Calculated properties

According to r2SCAN+rVV10, the band of the O-H stretch of weakly hydrogen-bonded OH bonded to Hf and Si (mixed with the O-H stretch of hydrogen-bonded OH bonded to Si; one mode per cell) at the reacting site after the step O-HfCl3* + glycol → O-HfCl2(OCH2CH2OH)* + HCl (earlier: HfCl4 binds at O-H and loses Cl as HCl) on hydroxylated (101) face of α-cristobalite SiO2 with 4.9 OH nm⁻² present as single silanols (1.6 nm² surface cell) (remark: not checked against measurements; the product may have lower forms) has an infrared intensity I_⊥ (per cell, field perpendicular to the surface plane) of 25 km/mol.